DFT results

| Compound | Space group | System | experiment | Theory | Result |
|---|---|---|---|---|---|
| CuBe31O32 | Fmm2 | - | - | HSE | calculated band gap 3.45 eV |
| Ni3In2O8 | C2/m, monoclinic | - | - | r²SCAN | atomic volume 10.7 Å³ per atom |
| InNbO3 | R-3, rhombohedral | - | - | HSEsol | atomic volume 17.2 Å³ per atom |
| tetragonal Zn2TiO4 | - | - | Zn2TiO4 (cubic inverse spinel, Fd-3m): optical gap 3.44 eV (direct Tauc plot, phase assigned within multiphase powder, diffuse reflectance Tauc plot) | HSE | calculated minimum direct band gap 4.16 eV |
| Ga2Se5 | P-1, triclinic | - | - | r2SCAN+rVV10 | formation energy from the elements -0.47 eV per atom |
| BaAg2Au3(100) surface | Cmcm, orthorhombic | - | - | r²SCAN | work function 2.83 eV |
| AgTa2Te4(101) surface | C2/m, monoclinic | slab: large | - | the study of adsorption in HSE06+D4 (starting from r2SCAN+rVV10's structures) | energy of adsorption of CO from the D4-corrected HSE06 hybrid functional -1.33 eV |
| SrZnSnSe4 | Ama2 | - | - | r2SCAN+rVV10 | net magnetic moment μ 0.00 μ_B/atom |
| Y24Al7WO48 | P1, triclinic | - | - | r²SCAN | bulk modulus K 150 GPa |
| Cu7Ag | Pmmm, orthorhombic | - | - | r²SCAN | modulus of rigidity (G) 46 GPa; Young's modulus 126 GPa |
| AgIrS2 | P21/m, monoclinic | neutral Ir vacancy (V(Ir)) | - | r²SCAN | vacancy-induced change in total magnetic moment 0.99 μB |
| UVC2 | Pnma | (011) surface | - | r²SCAN | work function 2.45 eV |
| Cs2Ga3(As3O10)(AsO4)2 | C2/c, monoclinic | - | Cs2Ga3(As3O10)(AsO4)2 (monoclinic): density 4.384 g/cm³ (single crystal, calculated from X-ray cell) | r2SCAN+rVV10 | density ρ 4.48 g/cc; decomposition energy (negative if stable) -7 meV/atom; cohesive energy (E_coh) 4.48 eV per atom |
| LiV2N3 | Cmcm, orthorhombic | - | - | GGA-PBEsol | calculated band gap 0.00 eV |
| CaNb2O4 | Pbcm, orthorhombic | - | - | r2SCAN+rVV10 | bulk modulus K 171 GPa |
| Hf3TiN4 | R-3m, rhombohedral | - | - | r²SCAN | atomic volume 11.1 Å³ per atom |